Simulation summary

r2SCAN run on tungsten trioxide (WO₃) in P2₁/c, monoclinic, Br dopant on an O site, 4e position, CN = 2 (W), average neighbour distance 1.97 Å finished: Bader charge of the Br atom in charge state +5 = 1.25 e, Bader charge of the Br atom in charge state +3 = 0.41 e, Bader charge of the Br atom in charge state +1 = -0.41 e